DFT results

With PBEsol, we obtain for SrMg2Cu2Sn2 (R-3m) an average DOS within approximately ±0.2 eV of the Fermi level of 0.236 states/eV per atom, a VRH shear modulus G of 35.53 GPa, a Hill Young's modulus EH of 84.14 GPa, a single-crystal elastic constant C11 of 117.4 GPa, a single-crystal elastic constant C12 of 24.10 GPa and a single-crystal elastic constant C13 of 12.57 GPa.